Simulation summary

orthorhombic HfO2 (Pbcn, nonpolar) with cation substitution levels of 3.12% Al and 3.12% Sc and a compensating O-site vacancy fraction of 1.56%, σ = 0, single SQS configuration, Hf30AlScO63
functional: r2SCAN+rVV10
remark: not checked against measurements
energy relative to the polar Pca21 phase: 63.6 meV per formula unit

aqueous half-reaction [AsO(OH)3] + 2 e⁻ ⇌ [AsO2(OH)]²⁻ + H2O
functional: r2SCAN-D4/SMD//B3LYP-D4 with no outer waters and a literature proton hydration energy
remark: the same calculation in ωB97M-V/SMD missed its lab check; the method's mean absolute error on like measurements is 0.26 V
standard reduction potential vs SHE: -0.55 V

diniobium carbide (Pnma, no. 62), r2SCAN-optimized geometry with lattice parameters b < c < a
functional: HSE06 + Boltzmann transport with a constant mean free path
remark: the same calculation in r2SCAN missed its lab check
ordinary weak-field Hall coefficient at 295 K (negative if electron-like) (field along a): -12.7 ×10⁻¹⁰ m³/C
ordinary weak-field Hall coefficient at 295 K (negative if electron-like) (field along b): -23.3 ×10⁻¹⁰ m³/C
ordinary weak-field Hall coefficient at 295 K (negative if electron-like) (field along c): -8.64 ×10⁻¹⁰ m³/C
ordinary weak-field Hall coefficient at 295 K (negative if electron-like) (averaged over directions): -14.9 ×10⁻¹⁰ m³/C

coherently strained Al0.25Ga0.75N on GaN(0001), N atom (bonded to 1 Al at 1.90 Å and 3 Ga at 1.95 Å; 0.9 Å into the GaN from the interface at the N face (000-1) of GaN) in a stack
functional: r2SCAN ΔSCF on HSE06 geometries
remark: atoms' shifts narrowly missed their lab check; one small model of the interface; the alloy is an ordered stand-in
core-level N 1s binding-energy shift (relative to the mean line inside the GaN): -0.11 eV

a-InGaZnO (In:Ga:Zn = 2:1:1), O atom (bonded to 3 Ga; 2.75 Å from the defect) at an O vacancy (charge +2; the missing O was bonded to 1 In, 2 Ga and 1 Zn; nearest metals Ga at 2.1 Å, Ga at 2.2 Å, In at 2.7 Å, Ga at 3.0 Å and Zn at 3.1 Å)
functional: HSE06 on r2SCAN geometries
remark: such values missed their lab check; a learned potential made the glass; includes a lasting rearrangement of the glass
quadrupole coupling C_Q of ¹⁷O: 5.44 MHz

gaseous IrMeF2, name: difluoro(methyl)iridium
functional: binary-encounter-Bethe (BEB) theory on Hartree-Fock orbitals with an ωB97M-V threshold
remark: not checked against measurements; Hartree-Fock's electronic state may differ from DFT's
total electron-impact ionization cross section at 70 eV: 9.13 Å²
total electron-impact ionization cross section at 100 eV: 9.41 Å²
total electron-impact ionization cross section at 200 eV: 8.16 Å²
total electron-impact ionization cross section at 500 eV: 5.17 Å²
total electron-impact ionization cross section at 1000 eV: 3.23 Å²

clean (0001) surface of ruthenium, band of the antisymmetric deformation of CH3 bonded to C (2 modes per cell) at the reacting site before the step Et* + H* → C2H6 (earlier: C2H6 dissociates at a bond to H), cell area 1.0 nm²
functional: DFT-PBEsol
remark: not checked against measurements
infrared intensity (per cell, field normal to the surface): 1.7 km/mol

aqueous etch step in which water breaks the Ge-H bond of SiGe (modeled as the cluster GeH(SiH3)F-H), associative route in pure H₂O, 3 explicit waters in addition to the reactants
functional: LC-ωPBE-D3(BJ)/SMD//B3LYP-D4
remark: this method missed its lab check; ωB97M-V's barriers for Ge and SiGe are far above those from measured etch rates
Gibbs energy barrier at 25 °C (largest rise from the reactants or any minimum reached first): 136.9 kJ/mol
log10 of the Eyring rate per bond in s⁻¹ (25 °C, in pure water): -11.2

substrate-free ZrO2 film 8 cation layers thick, cut parallel to the (110) plane of the monoclinic P21/c crystal, H2O uptake: 3 per 39 Å² per face
functional: one-shot HSE06 on r2SCAN+rVV10 orbitals and geometries
remark: not checked against measurements
energy relative to the bulk monoclinic (P21/c) phase and free H2O at 0 K: -60.2 meV per cation

interstitial B atom beneath the Ta(110) surface, 1.6 B/nm², most stable site at depth ≤ 2.15 Å
functional: rev-vdW-DF2
largest displacement of a host atom: 0.73 Å
strain energy of the host lattice: 1.39 eV

complexation equilibrium [Zn(H2O)6]²⁺ + C3H3N2⁻ ⇌ [Zn(C3H4N2)(OH)(H2O)3]⁺ + 2 H2O in water, ligand, in any protonation state: imidazole
functional: r2SCAN-D4/SMD//B3LYP-D4 with no outer waters
remark: the same calculation in ωB97M-V/SMD missed its lab check; the method's mean absolute error on like measurements is 8.8 log units
log10 of the binding constant at 25 °C: 13.5

Ir_5/m-HfO2(-111) (clean surface), most stable configuration found, no reaction with the surface
functional: DFT-PBEsol
remark: the same calculation in r2SCAN+rVV10 missed its lab check; rests on an intact structure that is metastable against reacting with the surface
binding energy per atom against isolated adatoms (positive if bound): 2.29 eV
energy to detach one atom as an isolated adatom: 2.86 eV
energy to split into adsorbed clusters of 3 and 2 atoms: 3.11 eV

beta-silicon nitride, tantalum interstitial (Ta_i), charge +1, spin 1, about S6 symmetry, nucleus: N with 3 Si at 1.71 to 1.73 Å, 4.46 Å from the atom with the most spin, mean of 6 alike
functional: PBEsol on HSE06 geometries
isotropic ¹⁴N hyperfine coupling a: 0.60 MHz
axial ¹⁴N hyperfine coupling b (A∥ = a + 2b): 0.11 MHz
quadrupole coupling eQVzz/h of ¹⁴N: -2.24 MHz
net spin on the atom (in its Voronoi cell): 0.002 electrons

MFM capacitor at V = 0 (film: Pca21 Hf0.5Zr0.5O2 (001), both electrodes: Ta (110)), single-domain cation-ordered film of 8 cation layers, sharp interfaces, bcc Ta electrodes strained to the film lattice, P relative to cubic fluorite
functional: r2SCAN+rVV10
remark: not checked against measurements
out-of-plane zero-field polarization of the structure in the film's middle (counted from cubic fluorite): 59.2 μC/cm²
electric displacement field in the film's middle: 60.1 μC/cm²
out-of-plane strain in the film's middle (relative to the bulk at the same in-plane lattice): -0.2 %
mean out-of-plane polar cation-anion offset in the bulk: 0.29 Å

α-cristobalite SiO2(101) with 4.9 single silanols per nm², band of the bend of CH bonded to two C and Hf (mixed with the bend of OH bonded to Si; the 5th highest in wavenumber of 6 such; 3 modes per cell) at the reacting site after the step O-Hf(C5H5)(NMe2)2* → O-HfH(C5H5)(NMe2)* + MeN=CH2 (earlier: HfCp(NMe2)3 binds at O-H and loses NMe2 as HNMe2), 1.6 nm² cell
functional: DFT-PBEsol
remark: not checked against measurements; the product may have lower forms; rough, from few k-points
infrared intensity (per cell, summed over both in-plane directions): 210 km/mol

bare tungsten(110), tetrakis(dimethylamido)hafnium adsorbed on a full inhibitor layer of acetylacetone (enol) (bound by Hacac → C5H7O2* + ½ H2; 2.7 per nm²), 1.48 nm² supercell
functional: r2SCAN+rVV10
remark: not checked against measurements
molecular adsorption energy (negative if bound): -0.78 eV

clean GaAs(111)B-2×2, neutral P atom on As's site, 1.66 nm² cell
functional: HSE06-D3(BJ)//r2SCAN+rVV10
remark: r2SCAN+rVV10 missed its lab check
segregation energy from the fifth atomic layer to an adatom's place (negative if favourable): 0.25 eV
segregation energy from the fifth atomic layer to the top atomic layer (a site that bears an adatom) (negative if favourable): 0.04 eV
segregation energy from the fifth atomic layer to the top atomic layer (a threefold site) (negative if favourable): 0.18 eV
segregation energy from the fifth atomic layer to the third atomic layer (negative if favourable): -0.08 eV

RuTi (Pm-3m, no. 221), neutral titanium-site vacancy (V_Ti)
functional: DFT (r2SCAN)
remark: not checked against measurements
formation energy (against bulk Ti): 3.86 eV

dissociative electron capture by gaseous GeCl3 to give GeCl2 + Cl⁻
functional: ωB97M-V//ωB97X-D3(BJ)
remark: not checked against measurements
thermochemical threshold energy at 0 K: -1.70 eV

amorphous In-Ga-Zn oxide (In:Ga:Zn = 2:1:3), O atom (bonded to 1 In, 1 Ga and 2 Zn at 1.90 to 2.12 Å), defect-free, quenched sample 2
functional: LAK on r2SCAN geometries
remark: such values missed their lab check; a learned potential made the glass
quadrupole coupling C_Q of ¹⁷O: -3.11 MHz

silicon (100) surface in the 2×1 reconstruction with one hydrogen atom bonded to each dimer atom, C atom (in C11H21O2; bonded to H and 2 C) of reacted 2,2,6,6-tetramethyl-3,5-heptanedione (enol) (turned into C11H21O2 (with H from the slab, on Si)), θ = 0.42 nm⁻²
functional: PBEsol ΔSCF on r2SCAN+rVV10 geometries
remark: its lab check passed, but had no case like this; other products may be lower
core-level C 1s binding energy (from the vacuum level of the adsorbate-free surface, calibrated to one measured line): 288.48 eV

wurtzite GaN (P63mc), In on Ga's site next to interstitial H, charge +1, Cs symmetry, local vibrational mode: the 3rd highest of 6, a bend or wag of H across its bond to N
functional: PBEsol at r2SCAN's lattice
harmonic wavenumber: 866 cm-1

amorphous phase of Si2N2O, reaction Si-N + H2 → Si-H + H-N of one molecule with one Si-N bond, single representative site, d(Si–N) = 1.73 Å, attacked Si coordination: 1 O + 3 N, leaving N coordination: 3 Si, ∠Si–N–Si = 86° and 119° to the breaking bond
functional: r2SCAN+rVV10
remark: this method missed its lab check on reaction energies; a learned potential made the glass; the attacked bond doesn't fully break
free energy of reaction (each gas at 1 bar, 25 °C): 2.35 eV
free energy of reaction (each gas at 1 bar, 400 °C): 2.87 eV
free energy of reaction (each gas at 1 bar, 900 °C): 3.57 eV

isolated neutral Nb–Cd atom pair, b = 0 trajectory on the lowest electronic state found, as a function of relative translational energy
functional: scalar-relativistic PBE0
remark: not checked against measurements
distance of closest approach (at 1 eV): 2.267 Å
distance of closest approach (at 3 eV): 2.061 Å
distance of closest approach (at 10 eV): 1.774 Å
distance of closest approach (at 30 eV): 1.488 Å
distance of closest approach (at 100 eV): 1.181 Å
distance of closest approach (at 300 eV): 0.929 Å

an intermediate of the gas-phase ligand exchange Cu(acac)2 + AlH3 → CuH(acac) + AlH2(acac), doublet, with both the old and the new bonds; acac: acetylacetonate
functional: r2SCAN-D4//ωB97X-D3(BJ)
remark: not checked against measurements
enthalpy at 298 K relative to the separated reactants: -131.1 kJ/mol

fluorinated α-Al2O3(0001), with 10.2 F per nm², reaction Al* + 3 F* + 3 HCl(g) → Al vacancy + AlCl3(g) + 3 HF(g) at a top Al atom (originally bonded to 3 F and 3 O), in a rebuilt form of the surface, 1.37 nm² cell
functional: ωB97M-V//r2SCAN+rVV10
remark: r2SCAN+rVV10 missed its lab check on which materials etch; the starting site has a lower form; the surface has many rebuilt forms, and lower ones may exist
overall reaction energy per atom removed: 5.24 eV

a-InGaZnO (In:Ga:Zn = 3:2:1), In atom (with a share of the trapped electrons; neighbours O at 2.13, 2.21 and 2.46 Å; nearest metal Ga at 2.89 Å; 3.28 Å from the defect) at interstitial H (charge -1; as a hydroxyl; nearest metals Ga at 2.4 Å, Zn at 2.6 Å, In at 2.7 Å, Ga at 2.8 Å and In at 2.9 Å)
functional: DFT (r2SCAN)
remark: such values missed their lab check, which had only other elements; a learned potential made the glass; it may ionize in a larger cell; metals trap two of the electrons, and in HSE06 such forms are almost never as stable as charge +1; the sign means little, as η is near 1
quadrupole coupling C_Q of ¹¹⁵In: -292 MHz
field-gradient asymmetry η: 1

sphalerite-type AlN with Sb occupying 25% of the cation sublattice, σ = 0, single SQS configuration, Al36Sb12N48
functional: DFT-PBEsol
remark: not checked against measurements
energy relative to the wurtzite phase: 40.6 meV per formula unit

clean Si(001)-2×1, with its top layer of P, reaction 2 P (top layer) → P2(g) + a dimer vacancy (desorption of a group V dimer) at the two atoms of one dimer (bare P and bare P), 2.36 nm² cell
functional: r2SCAN+rVV10
remark: for the first to leave a perfect terrace
zero-point correction to the reaction energy (to the separated products): -0.08 eV

gaseous C2F5Br, name: bromopentafluoroethane
functional: ωB97M-V//ωB97X-D3(BJ)
Br 4p share of the extra electron's orbital in the relaxed anion: 62 %
C 2p share of the extra electron's orbital in the relaxed anion: 19 %
C 2s share of the extra electron's orbital in the relaxed anion: 7 %
F 2p share of the extra electron's orbital in the relaxed anion: 7 %
share of the extra electron's orbital in the relaxed anion that lies outside the free atoms' occupied shells: 4 %
root-mean-square radius of the extra electron's orbital in the relaxed anion: 1.9 Å

rock salt titanium carbide (Fm-3m, no. 225)
functional: DFT (r2SCAN)
remark: not checked against measurements
product ρλ of resistivity and mean free path (constant mean free path): 23.3 ×10⁻¹⁶ Ω m²

NbI2 adsorbed on Si-terminated NbSi2(10-12)
functional: rev-vdW-DF2
remark: the surface itself rearranges
net Bader charge on the adsorbate: -0.08 e
work function change on adsorption (one adsorbate per 1.53 nm²): -0.27 eV
highest harmonic wavenumber of the adsorbate: 223 cm-1